First-principles data

niobium(IV) fluoride (NbF4) (space group I4/mmm) | r2SCAN+rVV10 | elastic constant (C11) 328 GPa | elastic constant (C12) 10.0 GPa | elastic constant (C13) 4.3 GPa | elastic constant (C33) 44.7 GPa | elastic constant (C44) 20.1 GPa | elastic constant (C66) 10.8 GPa